formula & space group & system & functional & mean atomic volume [A^3/atom] \\
\hline
Ge$_{7}$S$_{2}$SeTe$_{4}$ & R3m, No. 160 & +1.6% (0001) biaxial strain & GGA-PBEsol & 24 \\
LaCoAl$_{2}$ & Cmcm, No. 63 & - & GGA-PBE & 20 \\